{"compound": "orthorhombic Ba2TiPbO6", "space_group": "Amm2, no. 38", "system": "-4.5% uniaxial strain parallel to [100]", "method": "MACE-MPA-0+D3(BJ) (machine-learned potential)", "energy relative to the unstrained cell [meV/atom]": 15.99, "uniaxial stress, positive in tension [GPa]": -7.388}